Task: estimate the DFT (r2SCAN) result for IrPdO4 (No. 65) (+2.25% isotropic strain within the (001) plane).
Answer: atomic volume 11.1 Å³ per atom

Q: What does DFT (PBEsol) give for AcInS2 (No. 11)?
A: The wavenumber of the lowest-lying optical phonon at the Brillouin zone centre (negative if imaginary) is 50.30 cm^-1, the average ε∞ is 10.28 and the orientationally averaged refractive index in the long-wavelength limit is 3.206.

Q: What does SevenNet-0 (machine-learned potential) give for SrCu2 (No. 191)?
A: The formation energy from the elements is -0.09 eV/atom.

Q: What does WC give for Ba2CdBi2 (No. 36)?
A: The formation energy from the elements is -0.83 eV/atom.

Q: What does DFT (LDA) give for V2Se (No. 129)?
A: The atomic volume is 15.0 Å³ per atom.

Task: estimate the DFT (r2SCAN) result for BaBeSnO4 (No. 8).
Answer: wavenumber of the lowest-lying optical phonon at the Brillouin zone centre (negative if imaginary) -56.29 cm^-1, average ε∞ 3.225 and orientationally averaged refractive index in the long-wavelength limit 1.796

Q: What does DFT (r2SCAN) give for YLa2Ga3 (No. 123) (remark: without LO-TO splitting)?
A: The ω_max(Γ) is 157 cm^-1.

Task: estimate the DFT (r2SCAN) result for AgHfPO5 (No. 15) (remark: doubtful).
Answer: harmonic average of the effective mass of holes over crystal directions 5.471 m₀

Task: estimate the DFT (r2SCAN) result for Fe5Ir (No. 12).
Answer: atomic volume 12.3 Å³ per atom

Task: estimate the DFT (r2SCAN) result for W3Fe5 (No. 123) (at 4.5 GPa).
Answer: calculated electronic band gap 0.00 eV

Q: What does rVV10 give for W2Mo2Te5Se3 (Pm)?
A: The incompressibility is 43 GPa.

Task: estimate the M08-HX result for Sr3As2 (tristrontium diarsenide) (No. 164) (constrained to the Ca3As2 lattice).
Answer: calculated electronic band gap 2.87 eV